DFT results

Mg2Ir5PtB2 [P4/mbm] by DFT (r2SCAN) -> avg. Bader vol. (Mg) 5.3 Å³, avg. Bader vol. (Ir) 19.0 Å³, avg. Bader vol. (Pt) 16.1 Å³, avg. Bader vol. (B) 6.2 Å³
BaLa5Bi6 [C2/m, No. 12] by r2SCAN+rVV10 -> avg. Bader vol. (Ba) 28.6 Å³, avg. Bader vol. (La) 25.7 Å³, avg. Bader vol. (Bi) 49.0 Å³
Ni5Cr(PO4)6 [R3, No. 146] by r2SCAN+U -> avg. Bader vol. (Ni) 8.8 Å³, avg. Bader vol. (Cr) 6.6 Å³, avg. Bader vol. (P) 2.8 Å³, avg. Bader vol. (O) 14.5 Å³
CrIrF6 [R-3, No. 148] by r2SCAN+U -> avg. Bader vol. (Cr) 7.5 Å³, avg. Bader vol. (Ir) 13.5 Å³, avg. Bader vol. (F) 12.3 Å³
SnBiP [C2/m, No. 12] by r2SCAN+rVV10 -> avg. Bader vol. (Sn) 27.0 Å³, avg. Bader vol. (Bi) 32.6 Å³, avg. Bader vol. (P) 21.0 Å³
Y4BS3 [Cmmm, No. 65] by DFT (r2SCAN) -> avg. Bader vol. (Y) 15.2 Å³, avg. Bader vol. (B) 25.0 Å³, avg. Bader vol. (S) 27.3 Å³
Li8AuCd3 [Cm, No. 8] by DFT (r2SCAN) -> avg. Bader vol. (Li) 4.0 Å³, avg. Bader vol. (Au) 45.3 Å³, avg. Bader vol. (Cd) 44.0 Å³
Ca3VPd12 [P4/mmm, No. 123] by DFT (r2SCAN) -> avg. Bader vol. (Ca) 11.3 Å³, avg. Bader vol. (V) 10.2 Å³, avg. Bader vol. (Pd) 18.2 Å³
LiSbTeO6 [P-31c] by DFT (r2SCAN) -> avg. Bader vol. (Li) 3.8 Å³, avg. Bader vol. (Sb) 9.1 Å³, avg. Bader vol. (Te) 8.6 Å³, avg. Bader vol. (O) 14.7 Å³
Th3P4-type Nd3Se4 by r2SCAN+rVV10 -> avg. Bader vol. (Nd) 19.7 Å³, avg. Bader vol. (Se) 29.2 Å³
C6H16MgO8 [P21/c, No. 14] by r2SCAN+rVV10 -> avg. Bader vol. (Mg) 4.6 Å³, avg. Bader vol. (H) 4.3 Å³, avg. Bader vol. (C) 7.3 Å³, avg. Bader vol. (O) 16.8 Å³
Cu2CdSiSe2S2 [C2, No. 5] by DFT (r2SCAN) -> avg. Bader vol. (Cu) 14.5 Å³, avg. Bader vol. (Cd) 20.2 Å³, avg. Bader vol. (Si) 7.6 Å³, avg. Bader vol. (Se) 28.9 Å³, avg. Bader vol. (S) 25.3 Å³
Hf2Ni9Zn [P4/mmm, No. 123] by DFT (r2SCAN) -> avg. Bader vol. (Hf) 11.9 Å³, avg. Bader vol. (Ni) 12.3 Å³, avg. Bader vol. (Zn) 10.6 Å³
Fe3AuAl4 [P4/mmm, No. 123] by DFT (r2SCAN) -> avg. Bader vol. (Fe) 17.8 Å³, avg. Bader vol. (Au) 25.4 Å³, avg. Bader vol. (Al) 6.5 Å³
Na4Sr2GeP4 [Cc, No. 9] by r2SCAN+rVV10 -> avg. Bader vol. (Na) 10.9 Å³, avg. Bader vol. (Sr) 19.6 Å³, avg. Bader vol. (Ge) 16.2 Å³, avg. Bader vol. (P) 42.6 Å³
Sb3AsS6 [P21/m, No. 11] by r2SCAN+rVV10 -> avg. Bader vol. (Sb) 22.3 Å³, avg. Bader vol. (As) 18.8 Å³, avg. Bader vol. (S) 26.9 Å³
Ca3AgAu4 [P4/mmm, No. 123] by DFT (r2SCAN) -> avg. Bader vol. (Ca) 13.2 Å³, avg. Bader vol. (Ag) 20.0 Å³, avg. Bader vol. (Au) 28.9 Å³
Zn4MnS5 [P3m1] by DFT (r2SCAN) -> avg. Bader vol. (Zn) 13.2 Å³, avg. Bader vol. (Mn) 13.7 Å³, avg. Bader vol. (S) 26.6 Å³
Hf2MoCr3 [R-3m, No. 166] by DFT (r2SCAN) -> avg. Bader vol. (Hf) 14.9 Å³, avg. Bader vol. (Mo) 20.5 Å³, avg. Bader vol. (Cr) 15.0 Å³
Co4InO8 [C2/m, No. 12] by r2SCAN+U -> avg. Bader vol. (Co) 7.0 Å³, avg. Bader vol. (In) 12.7 Å³, avg. Bader vol. (O) 12.3 Å³
Mg2AgBi [P4/mmm, No. 123] by DFT (r2SCAN) -> avg. Bader vol. (Mg) 7.6 Å³, avg. Bader vol. (Ag) 31.9 Å³, avg. Bader vol. (Bi) 41.2 Å³
LaMn3Ga4O12 [Im-3, No. 204] by r2SCAN+U -> avg. Bader vol. (La) 15.9 Å³, avg. Bader vol. (Mn) 8.9 Å³, avg. Bader vol. (Ga) 6.8 Å³, avg. Bader vol. (O) 11.2 Å³
Sc3MgAl12 [P4/mmm] by DFT (r2SCAN) -> avg. Bader vol. (Sc) 11.5 Å³, avg. Bader vol. (Mg) 5.7 Å³, avg. Bader vol. (Al) 19.5 Å³
Ho5Tl3 [I4/mcm] by DFT (r2SCAN) -> avg. Bader vol. (Ho) 21.4 Å³, avg. Bader vol. (Tl) 39.1 Å³